Crystal, Space group, Functional, Remark, Result, expt.
Ni3(OH)2F4, Pmn21, r²SCAN+U, -, mass density 4.65 g/cm3; decomposition energy ΔEd (compound minus competing phases) -2 meV per atom, -
Rb2KBF6, Fm-3m, HSE06 hybrid DFT, -, heat of formation -2.7 eV per atom, -
VCo2Pt2, I4/mmm, r2SCAN meta-GGA, the magnetic order is undecided, maximum atomic magnetic moment μ_max 2.06 Bohr magnetons; saturation magnetization 0.00 T; magnitude of the spin polarization at the Fermi level 0.0 %; energetic preference for ferromagnetism over the lowest-lying alternative ordering -1.6 meV per magnetic atom, -
RbKBr, P3m1, r²SCAN+rVV10, -, mass density 2.16 g/cm3; decomposition energy ΔEd (compound minus competing phases) 64 meV per atom; atomization energy per atom 2.34 eV per atom; Fermi-level density of states 0.29 per eV per atom, -
K2Sn2O3, I213, r2SCAN meta-GGA, -, magnetic moment per atom 0.0 μ_B/atom, -
Fe3O2F4, Amm2, r²SCAN+U, -, heat of formation -2.2 eV per atom, -
K2SrWO5, Cmcm, r2SCAN meta-GGA, -, heat of formation -2.5 eV per atom, -
CaY3H4, R-3m, DFT (PBE), -, calculated band gap 0.0 eV, -
TlMnSe2, R-3m, r2SCAN meta-GGA, -, heat of formation -0.7 eV per atom, -
Bi2GeTe4, R-3m, r2SCAN meta-GGA, -, calculated Eg^dir 1.06 eV, band gap 0.18 eV
Rb2LiBiBr6, C2/m, HSE06 hybrid DFT, -, calculated Eg^dir 2.28 eV, -
VSiN2, R-3m, r2SCAN meta-GGA, -, shear modulus μ 228 GPa; modulus of elasticity 533 GPa, -